{"formula": "Tl₂PmYSe₄", "sg": "#10", "xc": "r²SCAN+rVV10", "mean Bader charge (Tl) [e]": 0.57, "mean Bader charge (Pm) [e]": 1.85, "mean Bader charge (Y) [e]": 1.96, "mean Bader charge (Se) [e]": -1.24}
{"formula": "LaNi₄Sn₂", "sg": "#140", "xc": "r2SCAN meta-GGA", "mean Bader charge (La) [e]": 1.41, "mean Bader charge (Ni) [e]": -0.39, "mean Bader charge (Sn) [e]": 0.07}